Calculated properties

Calculations on SiHI2 on the Si-terminated RhSi(011) surface (MnP type, axes b < a < c) with a precoverage of 8.2 I per nm² (periodic surface cell of 1.58 square nanometres) with rev-vdW-DF2 (remark: the layer rearranges into a higher form than its reference, and a lower one may exist) yield a shortest adsorbate-to-substrate I–Si bond distance of 2.75 Å, a shortest adsorbate-to-substrate Si–Rh bond distance of 2.40 Å, a longest intra-adsorbate I-Si bond length of 2.67 Å and an adsorbate Si–H bond length of 1.50 Å.